Computed values

Task: estimate the HSE06 hybrid DFT result for KLiZnO<sub>2</sub> (space group C2/m, #12).
Answer: theoretical VBM–CBM gap 3.96 eV